DFT results

1. Ca₃SiO₅ (C3S) (#215): MACE-MPA-0 (machine-learned potential) formation enthalpy -3.11 eV per atom; vs experiment: Ca3SiO5 (phase not stated): formation enthalpy -688.4 kcal/mol (298 K)
2. Be₄IrGa (#216): DFT-PBEsol formation enthalpy -0.43 eV per atom
3. ordered Hf₀.₅Zr₀.₅N (#123): PET-OMat-S (machine-learned potential) formation enthalpy -1.81 eV per atom
4. WAu3 (P4/nmm): DFT-PBEsol formation enthalpy 0.19 eV per atom
5. Lu₃Bi₂SbO₆ (#12): optPBE-vdW formation enthalpy -2.56 eV per atom
6. RbMgAs (#129): DFT-PBEsol formation enthalpy -0.66 eV per atom
7. Ru₃RhAu₄ (#21): PET-OMat-S (machine-learned potential) formation enthalpy 0.35 eV per atom
8. Hf₂CrN (#164): DFT-PBEsol formation enthalpy -0.69 eV per atom
9. FeNiO₃ (#148): DFT-PBEsol (remark: doubtful) formation enthalpy -1.13 eV per atom
10. Sr₂Ca₂Mg₂Sb₂AsP (#8): DFT-PBEsol formation enthalpy -1.00 eV per atom
11. ZrGaCd₂ (#139): DFT-PBEsol formation enthalpy -0.18 eV per atom
12. Mo3VSi4 (Pmmm): PET-OMat-S (machine-learned potential) formation enthalpy -0.11 eV per atom